compound, symmetry, measured, functional, result
zincblende cadmium selenide, F-43m, CdSe (P63mc): bulk modulus 53 GPa, revPBE, bulk modulus B 40 GPa
Heusler AlHfPd2, -, -, MS2, formation energy per atom -0.83 eV/atom